First-principles data

When a (110) slab of Nb-W-Mo compound NbW2Mo4 (space group Fmmm) (t_film = 3.9 Å) is calculated with r²SCAN, the mean density of states in a window of roughly ±0.2 eV centred on EF is 0.925 states/eV per atom.